Calculated properties

| Compound | Case | Method | Remark | kB T² d ln k/dT for the reaction from the adsorbed state at 250 °C [eV] | Common logarithm of the forward reaction rate coefficient (per second, from the adsorbed state) at 250 °C | Decadic logarithm of the reverse reaction rate constant, k in s⁻¹, at 250 °C | log10 of the reactive uptake coefficient at 250 °C |
|---|---|---|---|---|---|---|---|
| amorphous SiO2 with a methylated surface, used as a model of SiOCH, having 2.8 Si-CH3 and 1.4 OH per square nanometer | reaction OH* + CF3COOH → O2CCF3* + H2O, 1.45 nm² supercell, gas pressure 10 Pa | transition-state theory on optB88-vdW//r2SCAN+rVV10 | r2SCAN+rVV10 missed its lab check on sticking probabilities; one patch of a glass that a learned potential made; the slab may have a lower form | 1.04 | 2.2 | 4.8 | -7.8 |